ZB indium phosphide, antisite In on the P sublattice, charge +3, spin 1/2, about Cs symmetry, nucleus: In with 3 P at 2.49 to 2.56 Å and 1 In at 2.87 Å, 2.87 Å from the atom with the most spin, mean of 2 alike; r2SCAN on HSE06 geometries (remark: this charge is never the stable one); atomic spin population (Voronoi partitioning) 0.139 electrons